We ran LDA on orthorhombic SrPb3Se4 (Cmmm) and found that its lowest Γ-point phonon frequency excluding acoustic modes (imaginary reported as negative) is 37.61 cm⁻¹.
We ran r²SCAN on RuO2 (P42/mnm) (+3% biaxial strain in the (110) plane) and found that its lowest Γ-point phonon frequency excluding acoustic modes (imaginary reported as negative) is 174.7 cm⁻¹.